First-principles data

formula & case & method & remark & result \\
\hline
H-terminated Si(001)-(2×1) under +1.5% in-plane strain & neutral Pb atom on Si's site, 2.44 nm² cell & HSE06-D3(BJ)//r²SCAN+rVV10 & r2SCAN+rVV10 missed its lab check & E$_{seg}$, 9th → 6th layer (negative if favorable) -0.01 eV \\
H-terminated Si(001)-(2×1) under +3.0% in-plane strain & neutral Te atom on Si's site, 2.51 nm² cell & HSE06-D3(BJ)//r²SCAN+rVV10 & r2SCAN+rVV10 missed its lab check; its electronic state is in doubt & E$_{seg}$, 9th → 6th layer (negative if favorable) -0.03 eV; ΔE$_{seg}$(9→1), site H lost to the gas phase as ½ H$_2$, negative = favourable -1.41 eV \\
H-terminated Si(001)-(2×1) under −1.5% biaxial strain & neutral In atom on Si's site, 2.29 nm² cell & rev-vdW-DF2//r²SCAN+rVV10 & r2SCAN+rVV10 missed its lab check & energy to move the atom from the ninth to the sixth atomic layer, negative if favourable -0.02 eV; segregation energy from the ninth atomic layer to the top atomic layer, with that site's H gone to the gas as ½ H2 (negative if favourable) -0.60 eV \\